Within GGA-PBEsol, V_Ti[0] (site 2 of 2) in MoTi4N5 in C2/m (30-atom host supercell, chemical potentials taken from the elemental phases) is found to have an E_f of 3.07 eV.
Within GGA-PBE, V_O[0] (5-fold site) in orthorhombic perovskite potassium niobium oxide (30-atom host supercell, chemical potentials taken from the elemental phases) (remark: doubtful: it includes the strain energy of another functional's geometry) is found to have an E_f of 5.22 eV.
Within MACE-MPA-0 (machine-learned potential), a neutral Ga-on-Ge antisite in CdGa2GeN4 in I-4 (32-atom cell, from the pure elements) is found to have an E_f of 0.09 eV.
V_In[0] (site 1 of 4) in AlGaIn4As6 in P1 (36-atom host supercell, chemical potentials taken from the elemental phases) was studied in LDA, where its E_f equals 3.18 eV.